Calculated properties

Compound & Symmetry & System & Method & Remark & Result & experiment \\
\hline
orthorhombic ScGaAl$_{2}$N$_{4}$ (scandium gallium aluminum nitride) & Cmc2$_{1}$ & - & HSE06 & - & theoretical lowest direct bandgap 4.69 eV; mass per unit volume 4.04 g/cm³; signed distance to the hull of all other phases (positive above) 124 meV per atom & - \\
orthorhombic LiSn$_{2}$Te$_{3}$ (lithium tin telluride) & Immm & - & r2SCAN+rVV10 & - & enthalpy of formation -0.5 eV atom⁻¹ & - \\
rhombohedral Ba$_{3}$B$_{2}$Te$_{6}$ & R$\bar{3}$c & (0001) surface plane & r2SCAN & - & γ$_{surf}$ 0.2 J m⁻² & - \\
triclinic Pt$_{16}$Ni$_{16}$Ge$_{6}$Si$_{24}$BAs & P1 & - & r2SCAN & - & shear modulus 77 GPa; tensile modulus 202 GPa & - \\
C49 titanium disilicide & Cmcm & (1 1 1) surface plane & r2SCAN & - & electron work function 4.3 eV & TiSi2 (Fddd): work function 4 eV (approximate mid-value of reported values) \\
orthorhombic RaLa$_{3}$Ga$_{4}$ intermetallic & Pmmn & - & r2SCAN+rVV10 & - & enthalpy of formation -0.6 eV atom⁻¹ & - \\
orthorhombic Cu$_{6}$IrO$_{8}$ (copper iridium oxide) & Immm & - & r2SCAN & - & mass per unit volume 6.79 g/cm³; signed distance to the hull of all other phases (positive above) 87 meV per atom; cohesive energy of the solid 4.27 eV atom⁻¹; electronic density of states at the Fermi level N(E$_{F}$) 0.10 per eV per atom & - \\
BaGdO2F & Imma & - & r2SCAN & - & V/N 18 Å^3/atom & - \\
BaHfZr5Pb & Cmcm & - & r2SCAN & - & bulk elastic modulus 46 GPa & - \\
I$_6$Li$_2$Th(10$\bar{1}$0) slab & P$\bar{3}$1c & slab: large & the study of adsorption in HSE06 (starting from r2SCAN+rVV10's structures) & - & H$_{2}$O adsorption energy (HSE06) -0.72 eV & - \\
Rb15Sc7Ir8O30 & C2/m & (001) surface & r2SCAN & may be polar & γ$_{surf}$ 0.8 J m⁻² & - \\
orthorhombic Mg$_{12}$O$_{13}$ & Cmme & - & r2SCAN & - & V/N 9 Å^3/atom & - \\
Mg4ZrS5 & P63/mmc & (10-17) surface & r2SCAN & may be polar & γ$_{surf}$ 1.0 J m⁻² & - \\
tetragonal Co$_{4}$CrGeB$_{2}$ & I4/mcm & - & r2SCAN & - & mass per unit volume 7.95 g/cm³; cohesive energy of the solid 4.94 eV atom⁻¹; electronic density of states at the Fermi level N(E$_{F}$) 0.359 per eV per atom & - \\
orthorhombic Na$_{2}$Ca$_{9}$Sn$_{3}$O$_{4}$ (sodium calcium tin oxide) & Cmmm & - & r2SCAN+rVV10 & - & enthalpy of formation -1.8 eV atom⁻¹ & - \\
trigonal NaZr$_{2}$N$_{3}$ (sodium zirconium nitride) & P$\bar{3}$m1 & (0001) surface plane & r2SCAN & may be polar & γ$_{surf}$ 2.0 J m⁻² & - \\
β-platinum(IV) oxide & Pnnm & (1 1 0) surface plane & r2SCAN & - & γ$_{surf}$ 1.5 J m⁻² & - \\
hexagonal Cr$_{3}$TeSe$_{3}$ & P6$_{3}$/m & - & r2SCAN & - & V/N 24 Å^3/atom & - \\
orthorhombic AlCaSr$_{2}$O$_{4}$F & Ima2 & - & HSEsol & - & theoretical lowest direct bandgap 6.70 eV; mass per unit volume 4.61 g/cm³; signed distance to the hull of all other phases (positive above) 14 meV per atom & - \\
orthorhombic disilver trioxide & Fdd2 & - & r2SCAN & - & mass per unit volume 7.00 g/cm³; cohesive energy of the solid 2.90 eV atom⁻¹ & density 7.084 g/cm³ \\
monoclinic Mn$_{8}$Sb$_{15}$AsO$_{33}$ & Pm & - & r2SCAN+U & - & maximum on-site magnetic moment 4.21 μB; magnetisation μ$_{0M}$ 0.00 T; energy by which FM order is favored over the best competing order -27 meV per magnetic atom & - \\
orthorhombic ordered W$_{0.5}$Mo$_{0.5}$O$_{3}$ & Pmn2$_{1}$ & - & r2SCAN+U & - & theoretical band gap 2.0 eV & - \\
orthorhombic NaKB$_{2}$Te$_{2}$O$_{10}$ & Pna2$_{1}$ & (1 1 0) surface plane & r2SCAN & - & γ$_{surf}$ 0.8 J m⁻² & - \\
tetragonal MgZn$_{2}$Be$_{2}$Te$_{5}$ (magnesium zinc beryllium telluride) & P$\bar{4}$m2 & - & SCAN & - & magnetic moment per atom 0.0 μ_B/atom & - \\